First-principles data

Formula & System & Functional & Remark & Contribution of the gas-phase electronic energy to Δ‡G at T = 25 °C [kJ mol⁻¹] & Implicit solvation contribution to the free energy barrier at 25 °C [kJ mol⁻¹] & Zero-point correction to the Gibbs free energy barrier at 25 °C [kJ mol⁻¹] & Thermal enthalpy correction to ΔG‡ (excluding ZPE) at 25 °C [kJ mol⁻¹] & -TΔS term in the Gibbs free energy barrier at 25 °C [kJ mol⁻¹] \\
\hline
hydrolytic Si–N scission by liquid H2O in a Si(NHSiH$_3$)F$_2$-NHSiH$_3$ cluster representing silicon nitride & associative pathway in pure water, 3 extra explicit H2O & ωB97M-V/SMD//B3LYP-D4 & this method missed its lab check; ωB97M-V's Si-N barriers are far below those from measured etch rates & -22.5 & -10.2 & 14.1 & -4.9 & 56.8 \\
aqueous cleavage of the Si-Si bond of Si(OSiH3)(SiH3)2-SiH3 (a cluster model of silicon under its native oxide) by HF & 1 M etchant, 3 more waters treated explicitly, associative channel & ωB97M-V/SMD//B3LYP-D4 & this method missed its lab check & 98.5 & -53.0 & -3.0 & -1.0 & 55.6 \\
In–N hydrolysis (cluster: In(OH)$_2$(H$_2$O)-NH$_2$, model for: InN, reagent and solvent: water) & neat H₂O, hydrolytic route, 3 added explicit H₂O & ωB97M-V/SMD//B3LYP-D4 & this method missed its lab check; the metal has fewer neighbors than in many solids, so may react far more easily than its film; the metal may hold too few waters; ωB97M-V's barriers on metals are below measured ones & 12.6 & 41.3 & -8.9 & 0.9 & -4.3 \\
the aqueous cleavage of the Si-H bond of Si(GeH3)2(SiH3)-H (a cluster model of SiGe) by F⁻ & 3 further explicit waters, etchant at 1 mol/L, associative path & ωB97M-V/SMD//B3LYP-D4 & this method missed its lab check & 6.0 & 63.7 & 1.8 & -2.4 & 60.9 \\
wet chemical oxidation of the Ge-Si bond in SiGe (cluster model GeH(SiH$_3$)(OH)-SiH$_3$) by aqueous H$_2$O$_2$ & stepwise oxidation mechanism, 3 additional explicit waters, etchant concentration 1 mol/L & ωB97M-V/SMD//B3LYP-D4 & this method missed its lab check; ωB97M-V's barriers for Ge and SiGe are far above those from measured etch rates & -28.0 & 57.1 & 4.5 & -1.2 & 54.6 \\
aqueous etch step in which H2O, aided by the F⁻ ion, breaks the Ge-Si bond of the SiGe model cluster GeH$_2$(SiH$_3$)-SiH$_3$ & microsolvated by 3 additional H2O, c(etchant) = 1 mol/L, direct path without an adduct & ωB97M-V/SMD//B3LYP-D4 & this method missed its lab check; rough, as its top isn't a saddle; ωB97M-V's barriers for Ge and SiGe are far above those from measured etch rates & 85.7 & 41.3 & -4.0 & 0.9 & 50.0 \\
Ge-Ge bond-breaking step in germanium etching by aqueous F⁻ (cluster model GeH$_2$F-GeH$_3$) & microsolvated by 3 additional H2O, c(etchant) = 1 mol/L, direct path without an adduct & ωB97M-V/SMD//B3LYP-D4 & this method missed its lab check; ωB97M-V's barriers for Ge and SiGe are far above those from measured etch rates & -20.4 & 86.3 & -0.1 & -4.9 & 65.8 \\
the aqueous oxidation of the Si-Ge bond of Si(GeH3)(OH)2-GeH3 (a cluster model of SiGe) by HOCl & 3 further explicit waters, etchant at 1 mol/L, multistep oxidation & ωB97M-V/SMD//B3LYP-D4 & this method missed its lab check; ωB97M-V's barriers for Ge and SiGe are far above those from measured etch rates & 41.3 & -19.2 & 7.0 & -2.4 & 59.4 \\
Si–Ge hydrolysis (cluster: SiH$_2$F-GeH$_3$, model for: SiGe, reagent and solvent: water) & associative pathway in pure water, 3 extra explicit H2O & ωB97M-V/SMD//B3LYP-D4 & this method missed its lab check; ωB97M-V's barriers for Ge and SiGe are far above those from measured etch rates & 99.2 & -65.9 & -0.6 & 0.9 & 36.5 \\
aqueous cleavage of the Si-N bond of Si(OH)2-NH in the ring Si(OH)2NH(SiH2NH)3 (a cluster model of silicon nitride) by water & associative pathway in pure water, 3 extra explicit H2O & ωB97M-V/SMD//B3LYP-D4 & this method missed its lab check; a lower path may exist; ωB97M-V's Si-N barriers are far below those from measured etch rates & 26.6 & -3.4 & 7.6 & -9.1 & 65.6 \\
Ge–H bond scission by HF$_2$⁻(aq) in the SiGe model cluster Ge(SiH$_3$)$_3$–H & microsolvated by 3 additional H2O, c(etchant) = 1 mol/L, direct path without an adduct & ωB97M-V/SMD//B3LYP-D4 & this method missed its lab check; ωB97M-V's barriers for Ge and SiGe are far above those from measured etch rates & 42.4 & 42.5 & 1.5 & 2.3 & 50.1 \\
the aqueous cleavage of the Ge-Si bond of GeF3-SiH3 (a cluster model of SiGe) by OH⁻ & 3 further explicit waters, etchant at 1 mol/L, associative path & ωB97M-V/SMD//B3LYP-D4 & this method missed its lab check; ωB97M-V's barriers for Ge and SiGe are far above those from measured etch rates & 172.7 & -9.5 & -12.3 & -3.2 & 6.4 \\
Si–O bond cleavage in Si(OSiH$_3$)$_2$(OH)-OSiH$_3$ (SiO$_2$ cluster model) by HO$_2$⁻ in aqueous solution with the anion's O–O bond left intact & 1 M etchant, 3 more waters treated explicitly, associative channel & ωB97M-V/SMD//B3LYP-D4 & this method missed its lab check & 34.3 & 21.3 & 1.7 & -5.4 & 13.9 \\
OH⁻-induced splitting of MoO$_2$(OH)-OMoO$_2$OH (MoO$_3$ model cluster) at its Mo–O bond under aqueous conditions & 3 additional explicit water molecules, 1 M etchant, hydrolysis & ωB97M-V/SMD//B3LYP-D4 & this method missed its lab check; the metal has fewer neighbors than in many solids, so may react far more easily than its film; the metal may hold too few waters; ωB97M-V's barriers on metals are below measured ones; forms with a further bridge, which can be much lower, were left out & 28.5 & 9.5 & -11.3 & 1.9 & -4.0 \\
the aqueous cleavage of the Si-Cl bond of Si(SiH3)3-Cl (a cluster model of silicon after a halogen's etch) by water (helped by F⁻) & 3 further explicit waters, etchant at 1 mol/L, direct path with no adduct & ωB97M-V/SMD//B3LYP-D4 & this method missed its lab check; rough, as its top isn't a saddle & 90.5 & -21.5 & -5.6 & -0.3 & 0.1 \\
reaction of H$_3$O⁺(aq) with the SiCN model cluster Si(OH)$_3$-NHSi(CH$_3$)$_3$ that hydrolyzes the Si–N bond & 1 M etchant, 3 more waters treated explicitly, associative channel & ωB97M-V/SMD//B3LYP-D4 & this method missed its lab check; ωB97M-V's Si-N barriers are far below those from measured etch rates & -81.9 & 48.1 & 14.4 & -6.8 & 66.6 \\